1. H/Si(001)-(2×1) surface subjected to −3.0% in-plane biaxial strain, neutral Pb atom on Si's site, 2.22 nm² cell: r2SCAN+rVV10 mean length of the Pb atom's bonds to the host (in the top atomic layer) 2.62 Å, mean length of the Pb atom's bonds to the host (in the second atomic layer) 2.60 Å, mean length of the Pb atom's bonds to the host (in the third atomic layer (between the dimer rows)) 2.57 Å, mean length of the Pb atom's bonds to the host (in the third atomic layer (under a dimer row)) 2.56 Å, mean length of the Pb atom's bonds to the host (in the fourth atomic layer (between the dimer rows)) 2.57 Å, mean length of the Pb atom's bonds to the host (in the fourth atomic layer (under a dimer row)) 2.53 Å